DFT results

When V$_{\mathrm{N}}^{0}$ in Sr$_{2}$Fe$_{2}$Ge$_{2}$N (space group C2/m) is calculated with DFT (r2SCAN), the change in total cell magnetization due to one vacancy is 0.00 μ_B.
We ran DFT (r2SCAN) on Hf$_{4}$BN$_{2}$(023) (space group Cmcm) and found that its γ$_{surf}$ is 2.1 J/m².
We ran r2SCANh on Sr3PbZr4(AsO4)8 (space group C2/m) (no spin) and found that its formation enthalpy is -2.3 eV atom⁻¹.
We ran DFT (r2SCAN) on YCu$_{4}$Si$_{2}$ (space group P4$_{2}$/mnm) and found that its incompressibility is 129 GPa.
We ran r2SCAN+rVV10 on NaTlO2 (space group R-3m) and found that its formation enthalpy is -1.3 eV atom⁻¹.
When Ba$_{8}$Ca$_{8}$La$_{8}$Bi$_{7}$AsO$_{48}$ (space group C2/m) is calculated with r2SCANh, the calculated electronic band gap E$_{g}$ with SOC included is 3.73 eV, the crystal density is 6.67 g/cc and the energy above the lowest-energy combination of other phases is 25 meV atom⁻¹.
When H$_{\mathrm{i}}$ in Cd$_{2}$GeAs$_{4}$ (space group Pnma) is calculated with a hydrogen-like model (on r2SCAN's band mass) (remark: a hydrogen-like estimate), the donor level below the CBM (HSE06) is 0.01 eV and the HSE06 trap depth of the deepest defect level, relative to the nearest band edge is 0.01 eV.
When MgV$_{2}$O$_{6}$ (space group P$\bar{1}$) is calculated with DFT (r2SCAN), the incompressibility is 90 GPa.
When TaNi$_{3}$Ir$_{4}$(116) (space group I4/mmm) is calculated with DFT (r2SCAN), the electron work function is 4.8 eV.
We ran hybrid DFT (HSE06) on Ba2CrSbO6 (space group P63/mmc) and found that its calculated band gap is 2.1 eV.
When CaPtF6 (space group R-3) (gap: HSE06, wavelength: 589, thickness: 500) is calculated with r2SCAN with independent particles and HSE06's gap, at 589 nm, the refractive index at 589 nm (for photon energies below the direct gap) is 1.60 and the double refraction at 589 nm (if that is longer than the direct-gap wavelength) is 0.020.
When Zn$_{8}$WP$_{8}$Se$_{7}$S$_{16}$ (space group Cm) (ISPIN = 1) is calculated with r2SCAN+D4, the calculated minimum direct band gap is 0.98 eV.
We ran r2SCAN+rVV10 on La$_{10}$S$_{19}$ (space group P4$_{2}$/n) and found that its formation enthalpy is -2.2 eV atom⁻¹.
When Be$_{35}$AuO$_{36}$ (space group P3m1) is calculated with DFT (r2SCAN) (remark: the magnetic order is undecided), the maximum on-site magnetic moment is 0.41 μ_B, the saturation magnetisation μ_0M_s is 0.02 T and the ferromagnetic stabilization energy relative to the lowest competing magnetic order is 0.0 meV per magnetic atom.
We ran DFT (r2SCAN) on CeOsPN (space group P4/nmm) and found that its crystal density is 9.46 g/cc, its energy above the lowest-energy combination of other phases is 13 meV atom⁻¹, its cohesion energy is 6.23 eV atom⁻¹ and its Fermi-level density of states is 0.25 per eV per atom.
When Ba$_{2}$Cu$_{2}$HfSe$_{5}$(10$\bar{1}$) (space group C2/m) is calculated with DFT (r2SCAN), the γ$_{surf}$ is 0.3 J/m².
When W$_{\mathrm{Nb}}$ in LiNb$_{3}$O$_{8}$ (space group P2$_{1}$/c) is calculated with r2SCAN, against HSE06's band edges, the E$_{C}$ − E$_{D}$ is 0.68 eV, the trap depth of the deepest defect level, relative to the nearest band edge is 0.68 eV, the photon energy ħω_max at the maximum of the defect emission band is 3.13 eV and the classical energy barrier to non-radiative capture at the defect is 3.00 eV.
We ran DFT (r2SCAN) on Ti3GeO7 (space group P21/m) and found that its crystal density is 4.21 g/cc, its energy above the lowest-energy combination of other phases is 79 meV atom⁻¹ and its cohesion energy is 6.33 eV atom⁻¹.
We ran hybrid DFT (HSE06) on Mg$_{3}$InV$_{16}$O$_{36}$ (space group P1) and found that its crystal density is 3.99 g/cc and its energy above the lowest-energy combination of other phases is 51 meV atom⁻¹.
We ran DFT (r2SCAN) on Cl$_{\mathrm{i}}$ in Ti$_{2}$CN (space group R$\bar{3}$m) (remark: sensitive to the k-mesh, with the framework broken) and found that its interstitial chlorine binding energy is -5.37 eV.
When rock-salt ScAs is calculated with DFT (r2SCAN), the rigidity modulus is 61 GPa and the Young's modulus E is 150 GPa.
When Ir$_{\mathrm{V}}$ in scheelite-type YVO$_{4}$ is calculated with the study of a defect (r2SCAN, against HSE06's band edges), the ΔH$_{f}$ of the defect at E$_{F}$ = E$_{VBM}$ + E$_{g}$/2 in its most favorable growth limit is 1.82 eV.
When the (01-12) surface of Pt9Ag17As (space group R3m) is calculated with DFT (r2SCAN), the γ$_{surf}$ is 1.2 J/m².
We ran r2SCAN+rVV10 on Al$_{2}$Si$_{4}$O$_{10}$(O$_{2}$) (space group P$\bar{1}$) and found that its rigidity modulus is 40 GPa and its Young's modulus E is 98 GPa.